{"compound": "H-precovered 4H-SiC(000-1) surface with bilayer steps, bare only where the reaction needs open sites", "system": "reaction NH2* → NH2(g) (desorption of a radical) at a surface Si atom at a step's edge, H on an adjacent Si, 2.62 nm² surface cell", "method": "HSE06-D3(BJ)//r²SCAN+rVV10", "remark": "not checked against measurements", "ΔE_des [eV]": 4.56}
{"compound": "otherwise H-covered GaN(000-1)", "system": "reaction CH3* → CH3(g) (desorption of a radical) at a surface N atom, H on three top atoms in four, a neighbouring N bears H, 1.05 nm² cell", "method": "RPBE//r²SCAN+rVV10", "remark": "not checked against measurements", "ΔE_des [eV]": 3.25}
{"compound": "otherwise H-covered 4H-SiC(000-1) with bilayer steps", "system": "reaction Cl* → Cl(g) (desorption of a radical) at a surface Si atom at a step's edge, a neighbouring Si bears H, 2.62 nm² cell", "method": "rev-vdW-DF2//r²SCAN+rVV10", "remark": "not checked against measurements", "ΔE_des [eV]": 4.79}